Simulation summary

N3NbTa5 (Cm), neutral tantalum self-interstitial (Ta_i), 27-atom cell; r2SCAN; density of states within about 0.4 eV of the Fermi energy 0.397 states/eV per atom
Heusler LiPd2Ga (Fm-3m), neutral Pd vacancy, 32-atom cell; PBEsol (remark: doubtful); density of states within about 0.4 eV of the Fermi energy 0.365 states/eV per atom
Hf3InN4 (Pm-3m), neutral indium vacancy defect (VIn), 32-atom cell; PBEsol; density of states within about 0.4 eV of the Fermi energy 0.195 states/eV per atom
L12 HfIr3; PBEsol; density of states within about 0.4 eV of the Fermi energy 0.732 states/eV per atom